ScGaAl2N4 (P-42m, no. 111), +1.2% (001) biaxial strain
functional: PW91
energy relative to the unstrained cell: 2.034 meV/atom
mean in-plane stress, positive in tension: 2.301 GPa

perovskite CsCdF3
functional: r2SCAN
calculated band gap: 4.03 eV

hcp Ti, -2.4% (0001) biaxial strain
functional: r2SCAN
resistivity times mean free path, ρλ (in the basal plane): 14.06 10⁻¹⁶ Ω m²
resistivity times mean free path, ρλ (along c): 10.28 10⁻¹⁶ Ω m²
energy relative to the unstrained cell: 14.18 meV/atom
mean in-plane stress, positive in tension: -5.661 GPa

tetragonal PtS, -4.5% biaxial (001) strain at constant perpendicular cell length
functional: r2SCAN
calculated smallest direct gap: 0.902 eV
lab value: unstrained PtS (tetragonal, B17, P42/mmc): optical gap 0.8 eV (polycrystal)